DFT results

ordered PtGe₀.₅Si₀.₅ (Pmn2₁)
functional: PBEsol
electronic DOS in a window of about ±0.2 eV centered on the Fermi energy: 0.233 states/eV per atom

HfSTe (P3m1), sheet, 1 layer
functional: PBE+D3(BJ)
electronic DOS in a window of about ±0.2 eV centered on the Fermi energy: 0.226 states/eV per atom